* Rh2Ni3 (R-3m), (10-11) surface plane, film thickness 6.7 Å: HSE06 hybrid DFT (remark: doubtful: it includes the strain energy of another functional's geometry) surface energy 2.08 J/m²
* RhPtCu2 (R3m), (11-20) surface plane, film thickness 5.3 Å: r²SCAN+SOC (remark: doubtful: it includes the strain energy of another functional's geometry) surface energy 2.13 J/m²